Within PBEsol, the L12 Zn3Ti(1 1 1) surface in #221 (d_slab = 4.5 Å) is found to have a WF of 4.49 eV.
Within PBE, the Cd5S3Te2(1 0 0) surface in #119 (d_slab = 6.6 Å) is found to have an E_vac − E_CBM of 4.12 eV.
A neutral N vacancy in Ca2NF in R-3m (28-atom cell) was studied in PBE, where its total magnetization of the cell equals 1 μB and its largest on-site spin moment equals 0.021 μB.
Within optB88-vdW, the (010) surface of Sc3InN4 in C2/m (6.5 Å film) (remark: doubtful: it includes the strain energy of another functional's geometry) is found to have a surface formation energy of 2.50 J/m2.
Hg_Al (4-fold site) in olivine-type magnesium thioaluminate (1 out of 8) was studied in PBEsol, where its lattice constant a equals 12.55 Å, its length of lattice vector b equals 7.101 Å, its c-axis lattice parameter equals 6.009 Å, its mean dopant–neighbour distance over the 4 closest atoms equals 2.491 Å and its change in average atomic volume equals 0.955 %.
O_N (next to 6 Ti) in Ti3Zr2N5 in #166 (20% O doping) was studied in r²SCAN, where its lattice constant a equals 3.112 Å, its c-axis lattice parameter equals 37.97 Å, its mean dopant–neighbour distance over the 6 closest atoms equals 2.233 Å and its change in average atomic volume equals 0.914 %.
WCa2N2 in #12 was studied in PBE, where its volume equals 16.7 Å3/atom.
Within LDA, a neutral Hf vacancy in a sheet of HfSe2 (36-atom cell) (remark: doubtful: the moment doesn't fit the electron count, so bands are partly filled on this k-mesh) is found to have a total magnetization of the cell of 1.5 μB and a largest on-site spin moment of 0.225 μB.